Computed values

Compound, Symmetry, Case, Method, Defect formation energy [eV]
N4Sc3Ti, Cmmm, "neutral missing Sc atom (VSc) (site 1 of 2), 32-atom simulation cell, with respect to the elemental phases", PBEsol, 5.34